(101)-oriented alpha-cristobalite SiO2 with 4.9 Q3 Si-OH surface sites per nm², band of the umbrella of CH3 bonded to O (one mode per cell) at the reacting site after the step O-HfCl3* + MeOH → O-HfCl2(OMe)* + HCl (earlier: HfCl4 binds at O-H and loses Cl as HCl), 1.6 nm² surface cell by r²SCAN+rVV10 (remark: not checked against measurements; the product may have lower forms) -> infrared intensity (per cell, field normal to the surface) 0.1 km/mol